Simulation summary

MgLa₂Au₃Ga₄ [P-4m2, No. 115], Cᵢ⁰, 30-atom supercell, elemental reference states by DFT-PBEsol => formation energy 1.8 eV
CdAt₂ [R-3m, No. 166], nanosheet, 4L by PBEsol+D3 => electron affinity 4.2 eV